a-Al2O3 between two TiN(001) contacts, O atom (bonded to 3 Al at 1.74 to 1.82 Å; 3.9 Å into the amorphous Al2O3 from the electrode's outer plane) in a stack by r²SCAN (remark: one small model of the interface; the stack has a lower, rebuilt form) → ground-state Bader charge of O -1.73 e, electron gain on the core-hole atom in bands within about 1 eV of the Fermi level 0.00
a free-standing (011) film of 8 cation layers cut from polar orthorhombic (Pca21) HfO2, polar axis c, with 1 × (O replaced by NH) on each face per 37 Å² cell by r2SCAN+rVV10 (remark: not checked against measurements; it may have no barrier to the lower form; sensitive to the arrangement of H; only metastable; the k-mesh can miss a band edge) → E_vac − E_CBM(bulk) at the positive polar face 0.54 eV, electron affinity from the bulk CBM at the negative polar surface 1.83 eV
Si(111) with an overlayer of SiO2, O atom (bonded to 1 H at 0.97 Å and 2 Si at 1.75 to 1.86 Å; bonded to the added H; 1.0 Å into the amorphous SiO2 from the interface) at interstitial H (charge +1; 1.2 Å into the amorphous SiO2 from the interface) in a stack by r2SCAN ΔSCF on HSE06 geometries (remark: atoms' shifts narrowly missed their lab check; one small model of the interface; a lower structure may be missing) → O 1s core-level shift relative to the same atom in the defect-free structure 3.42 eV
single H trapped at an O vacancy in amorphous In–Zn–O with an In:Zn cation ratio of 1:1, charge +1, with H bonded to In at 1.97 Å, In at 1.98 Å, and 2.56 Å from the nearest O by r²SCAN (remark: a learned potential made the glass; this method's wavenumbers just missed their lab check) → harmonic ν_max of H 1343 cm-1, net Bader charge of H -0.50 e
SF6 on p(2×1)-O/Mo(110), 0.5 ML O in threefold hollows, coverage 0.89 per nm², reacted: split into SF3 (on O) and 3 × F (on Mo), 3 S-F bonds opened by vdW-DF2 (remark: not checked against measurements; other products may be lower) → reactive adsorption energy from the gas (negative if exothermic) -5.15 eV
Si-I, Al–C complex (Al_Si–C_i), charge 0, spin 1/2, about C2v symmetry, nucleus: Si with 4 Si at 2.34 to 2.36 Å, 5.26 Å from the atom with the most spin, mean of 4 alike by HSE06 (remark: the isotropic part lacks core polarization) → isotropic ²⁹Si hyperfine parameter A_iso -11.5 MHz, anisotropic ²⁹Si hyperfine constant b (A∥ = a + 2b) -1.45 MHz
otherwise H-terminated 4H-SiC(000-1) with bilayer steps, reaction N2(g) → N2* (addition to dangling bonds; one N atom bonds to each site) at two neighbouring atoms of a step's edge (bare Si and bare Si), 2.62 nm² cell by r2SCAN+rVV10 (remark: a structure isn't fully relaxed; its electronic state is in doubt) → ZPE correction to the transition state energy, referenced to the separated reactants 0.02 eV, zero-point energy correction to the adsorption energy before reaction 0.02 eV, ΔE_ZPE of the product state, referenced to the separated reactants 0.08 eV
the reaction IrF2* → IrF* + F* on Ir(211) by harmonic transition-state theory on rev-vdW-DF2 (remark: this method missed its lab check on barriers; no saddle was found on the path) → log10(kf/s⁻¹) at 200 °C 12.8, log10(kf/s⁻¹) at 300 °C 13.0, log10(kf/s⁻¹) at 400 °C 13.1, log10 of the reverse reaction rate per site in s⁻¹ at unit coverages and 300 °C 5.6